DFT results

Conduction electrons in SrCaGaGeN (P21/m) was studied in r2SCAN + spin-orbit coupling (remark: The undoped crystal's own electrons and holes change the coefficient by 10 μV/K or more up to 10¹⁸ per cm³ at 300 K, up to 10²⁰ at 600 K and up to 10²⁰ at 900 K, and the second set's often at heavier doping and lower temperature too. Those values, of which some even have their sign reversed, hang on the gap, and on giving electrons and holes the same relaxation time. r2SCAN usually makes a gap too narrow. HSE06 gives these bands a gap of 0.49 eV), where its thermopower S with 1e+18 carriers/cm³ at 300 K equals -155 uV/K, its thermopower S with 1e+19 carriers/cm³ at 300 K equals -354 uV/K, its thermopower S with 1e+20 carriers/cm³ at 300 K equals -171 uV/K and its thermopower S with 1e+21 carriers/cm³ at 300 K equals -43 uV/K.

Within HSE06 + spin-orbit coupling, hole carriers in ordered BaTe0.2S0.8 (C2/m) is found to have a thermopower S with 1e+18 carriers/cm³ at 300 K of 524 uV/K, a thermopower S with 1e+19 carriers/cm³ at 300 K of 330 uV/K, a thermopower S with 1e+20 carriers/cm³ at 300 K of 158 uV/K and a thermopower S with 1e+21 carriers/cm³ at 300 K of 27 uV/K.

Within r2SCAN + spin-orbit coupling, electrons in Na3POS3 (Cmc21) is found to have a thermopower S with 1e+18 carriers/cm³ at 300 K of -453 uV/K, a thermopower S with 1e+19 carriers/cm³ at 300 K of -260 uV/K, a thermopower S with 1e+20 carriers/cm³ at 300 K of -102 uV/K and a thermopower S with 1e+21 carriers/cm³ at 300 K of -49 uV/K.

Within r2SCAN + spin-orbit coupling, hole carriers in ordered Ba1.5Sr0.5Si (Pmc21) (remark: The undoped crystal's own electrons and holes change the coefficient by 10 μV/K or more up to 10¹⁹ per cm³ at 600 K and up to 10²⁰ at 900 K, and the second set's often at heavier doping and lower temperature too. Those values, of which some even have their sign reversed, hang on the gap, and on giving electrons and holes the same relaxation time. r2SCAN usually makes a gap too narrow. HSE06 gives these bands a gap of 0.60 eV) is found to have a thermopower S with 1e+18 carriers/cm³ at 300 K of 499 uV/K, a thermopower S with 1e+19 carriers/cm³ at 300 K of 304 uV/K, a thermopower S with 1e+20 carriers/cm³ at 300 K of 138 uV/K and a thermopower S with 1e+21 carriers/cm³ at 300 K of 60 uV/K.

Hole carriers in cubic perovskite RbMgF3 (Pm-3m) was studied in r2SCAN + spin-orbit coupling, where its thermopower S with 1e+18 carriers/cm³ at 300 K equals 809 uV/K, its thermopower S with 1e+19 carriers/cm³ at 300 K equals 611 uV/K, its thermopower S with 1e+20 carriers/cm³ at 300 K equals 413 uV/K and its thermopower S with 1e+21 carriers/cm³ at 300 K equals 218 uV/K.

Electrons in RbH5P2O8 (C2/c) was studied in HSE06 + spin-orbit coupling, where its thermopower S with 1e+18 carriers/cm³ at 300 K equals -407 uV/K, its thermopower S with 1e+19 carriers/cm³ at 300 K equals -216 uV/K and its thermopower S with 1e+20 carriers/cm³ at 300 K equals -70 uV/K.

Within HSE06 + spin-orbit coupling, holes in Ag2HgSiSeS3 (Cm) is found to have a thermopower S with 1e+18 carriers/cm³ at 300 K of 576 uV/K, a thermopower S with 1e+19 carriers/cm³ at 300 K of 378 uV/K, a thermopower S with 1e+20 carriers/cm³ at 300 K of 188 uV/K and a thermopower S with 1e+21 carriers/cm³ at 300 K of 49 uV/K.

Conduction electrons in HfGeO4 (I41/amd) was studied in r2SCAN + spin-orbit coupling, where its thermopower S with 1e+18 carriers/cm³ at 300 K equals -400 uV/K, its thermopower S with 1e+19 carriers/cm³ at 300 K equals -210 uV/K and its thermopower S with 1e+20 carriers/cm³ at 300 K equals -68 uV/K.

Within HSE06 + spin-orbit coupling, conduction electrons in zincblende AlP is found to have a thermopower S with 1e+18 carriers/cm³ at 300 K of -455 uV/K, a thermopower S with 1e+19 carriers/cm³ at 300 K of -261 uV/K, a thermopower S with 1e+20 carriers/cm³ at 300 K of -97 uV/K and a thermopower S with 1e+21 carriers/cm³ at 300 K of -27 uV/K.

Within HSE06 + spin-orbit coupling, conduction electrons in Y4Al4O11 (Pm) is found to have a thermopower S with 1e+18 carriers/cm³ at 300 K of -603 uV/K, a thermopower S with 1e+19 carriers/cm³ at 300 K of -405 uV/K, a thermopower S with 1e+20 carriers/cm³ at 300 K of -214 uV/K and a thermopower S with 1e+21 carriers/cm³ at 300 K of -62 uV/K.

Within HSE06 + spin-orbit coupling, conduction electrons in Cs2Hg3Sn2S8 (P-1) is found to have a thermopower S with 1e+18 carriers/cm³ at 300 K of -354 uV/K, a thermopower S with 1e+19 carriers/cm³ at 300 K of -169 uV/K and a thermopower S with 1e+20 carriers/cm³ at 300 K of -52 uV/K.

Within r2SCAN + spin-orbit coupling, electrons in Ba2Sn3O8 (C2/m) is found to have a thermopower S with 1e+18 carriers/cm³ at 300 K of -371 uV/K, a thermopower S with 1e+19 carriers/cm³ at 300 K of -184 uV/K and a thermopower S with 1e+20 carriers/cm³ at 300 K of -54 uV/K.

Electrons in Ag6SiO4(SeO4) (I41/amd) was studied in r2SCAN + spin-orbit coupling (remark: The undoped crystal's own electrons and holes change the coefficient by 10 μV/K or more up to 10¹⁹ per cm³ at 300 K, up to 10²⁰ at 600 K and up to 10²⁰ at 900 K, and the second set's often at heavier doping and lower temperature too. Those values hang on the gap, and on giving electrons and holes the same relaxation time. r2SCAN can close a real gap. HSE06 gives these bands a gap of 0.81 eV), where its thermopower S with 1e+18 carriers/cm³ at 300 K equals -52 uV/K, its thermopower S with 1e+19 carriers/cm³ at 300 K equals -85 uV/K, its thermopower S with 1e+20 carriers/cm³ at 300 K equals -80 uV/K and its thermopower S with 1e+21 carriers/cm³ at 300 K equals -23 uV/K.

Hole carriers in RbPt2S3 (R-3m) was studied in HSE06 + spin-orbit coupling, where its thermopower S with 1e+18 carriers/cm³ at 300 K equals 694 uV/K, its thermopower S with 1e+19 carriers/cm³ at 300 K equals 495 uV/K, its thermopower S with 1e+20 carriers/cm³ at 300 K equals 298 uV/K and its thermopower S with 1e+21 carriers/cm³ at 300 K equals 104 uV/K.

Within HSE06 + spin-orbit coupling, conduction electrons in NaPO3NH3 (P63) is found to have a thermopower S with 1e+18 carriers/cm³ at 300 K of -405 uV/K, a thermopower S with 1e+19 carriers/cm³ at 300 K of -214 uV/K and a thermopower S with 1e+20 carriers/cm³ at 300 K of -69 uV/K.

Conduction electrons in Sr4Bi6O19 (I23) was studied in r2SCAN + spin-orbit coupling (remark: The undoped crystal's own electrons and holes change the coefficient by 10 μV/K or more up to 10¹⁹ per cm³ at 900 K, and the second set's often at heavier doping and lower temperature too. Those values hang on the gap, and on giving electrons and holes the same relaxation time. r2SCAN usually makes a gap too narrow. HSE06 gives these bands a gap of 1.57 eV), where its thermopower S with 1e+18 carriers/cm³ at 300 K equals -371 uV/K, its thermopower S with 1e+19 carriers/cm³ at 300 K equals -184 uV/K and its thermopower S with 1e+20 carriers/cm³ at 300 K equals -55 uV/K.